DFT results

Q: What does r²SCAN give for La2Be2GeSi (P63mc)?
A: The magnetic-moment-induced volume change ΔV/V is -0.59 % and the magnetic deformation ΣM is 0.11 %.